Calculated properties

amorphous In-Ga oxide (In:Ga = 3:1), O atom (neighbours Ga at 1.90 Å (which has 3 O), Ga at 2.14 Å (4 O), In at 2.19 Å (6 O), In at 2.37 Å (6 O); 2.61 Å from the defect) at an O vacancy (charge 0; the missing O was bonded to 1 In and 2 Ga; nearest metals Ga at 1.6 Å, Ga at 1.9 Å, In at 2.0 Å, Ga at 3.2 Å and In at 3.2 Å), 1 eV broadening, energy scale calibrated to ZnO's measured peak by LAK with a full core hole on r2SCAN geometries (remark: not checked against measurements; a learned potential made the glass) → peak cross-section of the O K-edge absorption (1st of 2 peaks) 0.86 Mb, peak cross-section of the O K-edge absorption (2nd of 2 peaks) 0.81 Mb
amorphous In-Ga-Zn-O (In:Ga:Zn = 10:1:1), Ga atom (neighbours O at 1.81, 1.85, 1.85 and 1.92 Å; nearest metal Zn at 2.75 Å; 3.08 Å from the defect) at interstitial H (charge 0; as H on metal; nearest metals Zn at 1.8 Å, In at 2.4 Å, Ga at 2.7 Å, In at 3.0 Å and Ga at 3.1 Å) by LAK on r2SCAN geometries (remark: a learned potential made the glass; the isotropic part lacks core polarization; this form is never the stable one in HSE06) → isotropic ⁶⁹Ga hyperfine coupling -46.0 MHz, principal ⁶⁹Ga hyperfine value (smallest in size) -44.0 MHz, principal ⁶⁹Ga hyperfine value (middle in size) -46.5 MHz, principal ⁶⁹Ga hyperfine value (largest in size) -47.4 MHz